Calculated properties

An O atom (bonded to 1 In, 2 Ga and 1 Zn; 3.88 Å from the defect) at interstitial H (charge -1; as a hydroxyl; nearest metals Zn at 2.4 Å, Ga at 2.4 Å, Ga at 2.8 Å, Ga at 3.4 Å and Ga at 3.6 Å) in a-InGaZnO<sub>4</sub> model prepared by cooling at 270 K/ps was studied in HSE06 on r2SCAN geometries (remark: such values missed their lab check; a learned potential made the glass; metals trap two of the electrons, and in HSE06 such forms are almost never as stable as charge +1; includes a lasting rearrangement of the glass), where its ¹⁷O quadrupolar coupling constant C_Q equals -2.97 MHz.